DFT results

anatase TiO2 co-doped with 1 Zn on Ti and 2 F on O sites per 8 formula units, lowest-energy configuration found, relaxed to zero stress, space group P-42m by r²SCAN+rVV10 (remark: not checked against measurements) -> average Ti bond length 1.938 Å, shortest Ti bond length 1.838 Å, effective coordination number (ECN) of titanium 5.9, largest titanium shift from the ideal position 0.09 Å, average Zn bond length 2.047 Å, shortest Zn bond length 2.006 Å
gas-phase dissociation H2S2⁻ → SH⁻ + SH, parent molecule: disulfane by ωB97M-V//ωB97X-D3(BJ) (remark: not checked against measurements) -> dissociation energy D_0 1.10 eV
amorphous Al2O3 surface with an OH density of 7.2 nm⁻², reaction O-H* + Mo(NtBu)2(NMe2)2 → O-Mo(NtBu)2(NMe2)* + HNMe2 (Mo(NtBu)2(NMe2)2 = bis(tert-butylimido)bis(dimethylamido)molybdenum) at a full inhibitor layer of butylphosphonic acid (bound by BuPO3H2 + OH* → PC4H10O3* + H2O; 5.4 per nm²), 1.11 nm² periodic slab model by r²SCAN+rVV10 (remark: not checked against measurements; from a constrained structure, not a true saddle; one patch of a glass that a learned potential made; the reference layer relaxed to a lower form; the slab has a lower form) -> TS energy relative to separated reactants 17.11 eV, transition-state energy difference between the inhibited and uninhibited surfaces (inhibited − uninhibited, each at its best site) 18.30 eV
polar orthorhombic ZrO2 (space group Pca2_1) with 6.25% of the cations replaced by Y and 3.12% of the anions replaced by F, no applied stress, one SQS realization with cell contents Zr30Y2O62F2 by r²SCAN+rVV10 -> effective CN of F 3.0, average bond length of F 2.221 Å
Sc-substituted m-phase Hf0.5Zr0.5O2 (P21/c) with a Sc cation fraction of 6.25% and a compensating O-vacancy fraction of 1.56%, no applied stress, one SQS realization with cell contents Hf15Zr15Sc2O63 by r²SCAN+rVV10 -> average QTAIM atomic charge of Sc 2.11 e, average QTAIM atomic charge of Hf 2.72 e, average QTAIM atomic charge of Zr 2.68 e, average QTAIM atomic charge of O -1.35 e
AlNi3 (Pm-3m), migration of the B interstitial by r²SCAN+rVV10 on rescaled r²SCAN geometries (remark: not checked against measurements; run without spin, though r2SCAN would give the crystal moments) -> migration barrier for 3D diffusion without ZPE correction 2.54 eV, energy barrier to diffusion in 3D with zero-point vibrational energy from r2SCAN 2.50 eV
the gas-phase dissociation TaCl3(OiPr) → TaCl2(OiPr) + Cl by r²SCAN-D4//ωB97X-D3(BJ) (remark: not checked against measurements) -> BDE(0 K) 4.43 eV
aqueous conversion of [Hg(C2H5NO2)(OH)]⁺ (distorted T-shaped, singlet, ligand bound by 1 amine N and 1 carboxyl O, protonated at carboxyl O) to [Hg(C2H5NO2)(OH)(H2O)]⁺ (T-shaped, singlet, ligand bound by 1 carboxyl O, protonated at amine N), balanced by liquid water; ligand, in any protonation state: glycinate by ωB97M-V/SMD//B3LYP-D4 with no outer waters (remark: not checked against measurements) -> standard Gibbs energy difference (products − reactants) at 25 °C 10.7 kJ/mol
Si(NH2)3-NHSiF3 cluster model of silicon nitride at the third transition state of Si–N cleavage by HF(aq), 3 further explicit waters, etchant at 1 mol/L, associative path; at this point: Si-O forms and H transfer by B3LYP-D4/C-PCM -> d(Si–N) for the bond to the leaving group 1.785 Å, magnitude of the imaginary frequency ν‡ 71 1/cm, length of the partially formed Si-O bond 2.650 Å, ∠(incoming group···central atom–leaving group) 84 °
amorphous-phase Ga2O3, Ga atom (neighbours O at 1.80, 1.82, 1.83 and 1.87 Å; nearest metal Ga at 2.96 Å; 3.23 Å from the defect) at an O vacancy (charge +1; the missing O was bonded to 3 Ga; nearest metals Ga at 1.5 Å, Ga at 1.8 Å, Ga at 2.3 Å, Ga at 3.2 Å and Ga at 3.3 Å) by LAK on r²SCAN geometries (remark: not checked against measurements; a learned potential made the glass; the isotropic part lacks core polarization; this form is never the stable one in HSE06) -> A_iso(⁶⁹Ga) -44.3 MHz, ⁶⁹Ga principal HFCC (smallest in magnitude) -42.8 MHz, ⁶⁹Ga hyperfine principal value (intermediate in magnitude) -44.3 MHz, ⁶⁹Ga hyperfine tensor eigenvalue of greatest magnitude -45.8 MHz
polar orthorhombic (Pca21) Hf0.5Zr0.5O2 with Ga on 6.25% of the cation sites and compensating vacancies on 1.56% of the O sites, (001) film, -3% biaxial strain, Hf15Zr15Ga2O63 SQS cell, homogeneous polarization switching with polar and spacer layers interchanged by LDA (remark: the same calculation in r2SCAN+rVV10 missed its lab check; real films switch at far lower fields) -> homogeneous-switching coercive field from the path's steepest slope, forward 10.0 MV/cm, backward-switching intrinsic Ec, from the steepest gradient of the energy–polarization path 6.1 MV/cm
H transfer from NH3* to hfac* to form Hhfac* and NH2* on the Ir(111) surface, Hhfac: hexafluoroacetylacetone (enol), hfac: hexafluoroacetylacetonate by optB88-vdW//rev-vdW-DF2 (remark: not checked against measurements) -> reaction energy with each species adsorbed separately 0.32 eV
tetragonal SnP, geometry optimized at the r²SCAN level by r²SCAN + Boltzmann transport with a constant mean free path (remark: not checked against measurements) -> transverse orbital magnetoresistance Δρ/ρ at Bλ = 100 T nm (averaged over three axes) 0.33 %, transverse orbital magnetoresistance Δρ/ρ at Bλ = 1000 T nm (averaged over three axes) 13 %, ordinary (orbital) longitudinal magnetoresistance averaged over three axes at a field–mean-free-path product of 100 T nm 0.068 %, ordinary (orbital) longitudinal magnetoresistance averaged over three axes at a field–mean-free-path product of 1000 T nm 2.8 %
amorphous InGaZnO_x (In/Ga/Zn molar ratio 10/1/1), O atom (bonded to 3 In; 1.75 Å from the defect) at an O vacancy (charge +2; the missing O was bonded to 3 In; nearest metals In at 1.7 Å, In at 2.3 Å, In at 2.4 Å, In at 3.1 Å and In at 3.3 Å) by HSE06 on r²SCAN geometries (remark: such values missed their lab check; a learned potential made the glass; includes a lasting rearrangement of the glass) -> C_Q (e²qQ/h) of ¹⁷O 5.47 MHz
aqueous [PbCl(OH)(H2O)2], seesaw, singlet by ωB97M-V/SMD//B3LYP-D4 with no outer waters -> net atomic charge of lead from intrinsic atomic orbitals 1.14 e, q_IAO(Cl ligand) -0.67 e, mean net charge per inner-sphere water molecule in the intrinsic atomic orbital basis 0.10 e, net IAO charge on coordinated hydroxide -0.67 e, q_IAO(most positive H) 0.422 e
O⁻ + OsOF⁺ ion-pair channel of gas-phase OsO2F under electron impact by PBE0-D3(BJ)//ωB97X-D3(BJ) (remark: not checked against measurements; a ground state's spin is unsure) -> thermochemical threshold Eth(0 K) 14.22 eV
β-ZrF4(100), ligand transfer F* + CCl4 → Cl* + CFCl3, which hands Cl to a top Zr atom (originally bonded to 6 F), 1.54 nm² cell by r²SCAN+rVV10 (remark: not checked against measurements) -> adsorption energy before reaction (negative if bound) -0.58 eV, E_rxn, isolated reactants to isolated products -0.01 eV, E(adsorbed products) − E(separated reactants) -0.19 eV, energy change on desorption of the gaseous product 0.18 eV
the reaction Ti(C2H5)Cl3* → Ti(C2H4)Cl3* + H* on Al-terminated γ-TiAl(110) by rev-vdW-DF2 (remark: further bonds break past the saddle) -> TS C···H distance (bond cleavage) 1.55 Å, magnitude of the TS imaginary frequency with the slab atoms held fixed 557 1/cm, net Bader charge of the adsorbate at the transition state -1.52 e, ZPE correction to the forward barrier -0.11 eV
AlN, Si interstitial defect, direction-averaged, defect charge +2, carrier-phonon scattering not included by r²SCAN + T-matrix and Boltzmann transport (remark: this method missed its lab check on dopants that give free carriers; the defect's scattering is probably a little low; rough, as a distortion around the defect is nearly unstable) -> kL (300 K, defect conc. 1e17 cm⁻³) 343 W m-1 K-1, lattice thermal conductivity (LTC) with 1 × 10^18 defects/cm^3 at T = 300 K 330 W m-1 K-1, κ_lat(300 K) at a defect concentration of 1×10¹⁹ cm⁻³ 264 W m-1 K-1, κph (T = 300 K, N_def = 1 × 10²⁰ cm⁻³) 117 W m-1 K-1, lattice thermal conductivity at 300 K for a defect concentration of 1 × 10²¹ cm⁻³ 30.1 W m-1 K-1
asymmetric 21.8° grain boundary (1 -5 3)/(1 -17 5) (Σ21) in fcc Cu by r²SCAN -> ΔV/A 0.16 Å, minimum Cu-Cu internuclear distance 2.32 Å
gaseous SiH2(OH2), name: aquadihydridosilicon by B2GP-PLYP-D3(BJ)//ωB97X-D3(BJ) (remark: not checked against measurements) -> vertical ionization energy 7.99 eV, first adiabatic ionization energy 7.20 eV, EA_ad (anion is a loosely bound fragment complex) 0.91 eV, anion vertical detachment energy (anion consists of loosely bound fragments) 1.47 eV
wurtzite-type GaN with scandium on 25% of the cation sites, filling adjoining basal planes sequentially, no applied stress or strain, modeled with a Ga36Sc12N48 cell by PBEsol (remark: the same calculation in r2SCAN+rVV10 missed its lab check) -> ordinary component of the high-frequency dielectric tensor, E ⊥ c 6.31, high-frequency relative permittivity ε∞ along c 6.25
H3PO4-facilitated splitting of the Si–N linkage of Si(NH2)2(OH)-NH2 (a molecular model of silicon nitride) by water in aqueous media, microsolvated by 3 extra waters, 1 mol/L etchant, associative route by ωB97M-V/SMD//B3LYP-D4 (remark: this method missed its lab check; ωB97M-V's Si-N barriers are far below those from measured etch rates) -> gas-phase electronic energy component of the Gibbs free energy of activation at 25 °C -14.8 kJ/mol, contribution of implicit solvation to the free energy of activation at 25 °C 59.8 kJ/mol, zero-point component ΔE_ZPE of the Gibbs activation energy at 25 °C -10.0 kJ/mol, thermal enthalpy part of the Gibbs energy barrier at 25 °C 0.8 kJ/mol, entropic contribution (−TΔS‡) to the Gibbs free energy of activation at 25 °C -2.9 kJ/mol
amorphous InGaZnO_x (In/Ga/Zn molar ratio 4/1/1), In atom (with a share of the trapped electrons; neighbours O at 2.12, 2.14, 2.20 and 2.63 Å; nearest metal In at 2.69 Å; 2.9 Å from the defect) at interstitial H (charge -1; as a hydroxyl; nearest metals In at 2.4 Å, In at 2.4 Å, In at 2.5 Å, In at 2.9 Å and Ga at 3.0 Å) by r²SCAN ΔSCF (remark: not checked against measurements; a learned potential made the glass; metals trap two of the electrons, and in HSE06 such forms are almost never as stable as charge +1; includes a lasting rearrangement of the glass; without the cell's charged background, about 0.2 eV higher per unit of positive charge) -> core-electron binding energy shift ΔCEBE of In 3d from the In mean in the defect-free film 0.17 eV
gas-phase dissociative ionization e⁻ + Cu(NMe2)2 → Cu(NMe2) + NMe2⁺ + 2 e⁻ by B2GP-PLYP-D3(BJ)//ωB97X-D3(BJ) (remark: not checked against measurements; a ground state's spin is unsure; the ion is taken intact, though it has a lower isomer) -> thermochemical threshold Eth(0 K) 10.68 eV
quartz (SiO2) (P3221), oxygen–silicon divacancy, charge -1, spin 1/2, about C1 symmetry, nucleus: O with 2 Si at 1.60 to 1.65 Å, 2.7 Å from the atom with the most spin by r²SCAN on HSE06 geometries (remark: in a test radical the isotropic part was over 25% off the all-electron value) -> a_iso(¹⁷O) -7.26 MHz, anisotropic ¹⁷O hyperfine coupling constant b (A∥ = a + 2b) -2.04 MHz
Cu in place of one Si atom in the top plane of the Si-terminated MnP-type RhSi(011) surface, lattice parameters b < a < c by RPBE on rescaled rev-vdW-DF2 geometries (remark: the same calculation in rev-vdW-DF2 missed its lab check on pure metals) -> ΔE_sub (Cu from Cu(s), Si to Si(s)) 1.71 eV, energy of segregation from the corresponding site 4.2 Å deep to this site (negative if favorable) -0.69 eV
amorphous InGaZnO_x (In/Ga/Zn molar ratio 4/2/3), O atom (bonded to 1 In and 1 Ga at 1.79 to 2.01 Å), pristine, quenched model 4 by LAK on r²SCAN geometries (remark: such values missed their lab check; a learned potential made the glass; the sign means little, as η is near 1) -> C_Q (e²qQ/h) of ¹⁷O -4.69 MHz
gaseous FNO, name: nitrosyl fluoride by ωB97M-V//ωB97X-D3(BJ) -> E_cation(relaxed, weakly bound fragments) − E_cation(neutral geometry) -1.13 eV, change in the anion's energy on relaxing from the neutral's geometry (the anion is much stretched) -0.86 eV
pair of neutral Ca and Te atoms in vacuum, most stable electronic state found by scalar-relativistic r²SCAN -> gap from the lowest to the next electron configuration found with the atoms 1 Å apart 0.83 eV, gap from the lowest to the next electron configuration found with the atoms 1.1 Å apart 0.73 eV, gap from the lowest to the next electron configuration found with the atoms 1.2 Å apart 0.24 eV, gap from the lowest to the next electron configuration found with the atoms 1.3 Å apart 0.79 eV, gap from the lowest to the next electron configuration found with the atoms 1.4 Å apart 0.03 eV, gap from the lowest to the next electron configuration found with the atoms 1.5 Å apart 0.53 eV
bare amorphous InGaZnO4, surface Ga atom (bonded to 4 O; 1.2 Å below the surface's top heavy atom; one of 4 alike) by r²SCAN on r²SCAN+rVV10 geometries (remark: one small patch, and a learned potential made the glass) -> Bader atomic charge q(Ga) in the electronic ground state 1.84 e, Bader charge on core-ionised Ga, counting the hole's positive charge 2.22 e, spread of the Ga 2p3/2 initial-state shifts across like atoms (highest minus lowest) 0.24 eV
amorphous InGaZnO_x (In/Ga/Zn molar ratio 1/4/1), O atom (neighbours Ga at 1.84 Å (which has 5 O), Ga at 2.09 Å (6 O), In at 2.20 Å (5 O), Ga at 2.25 Å (4 O); 2.43 Å from the defect) at an O vacancy (charge 0; the missing O was bonded to 3 Ga; nearest metals Ga at 1.5 Å, Ga at 1.7 Å, Ga at 2.3 Å, Ga at 3.1 Å and Zn at 3.1 Å) by LAK on r²SCAN geometries (remark: such values missed their lab check; a learned potential made the glass) -> C_Q (e²qQ/h) of ¹⁷O 2.50 MHz, asymmetry parameter of the nuclear quadrupole interaction 0.21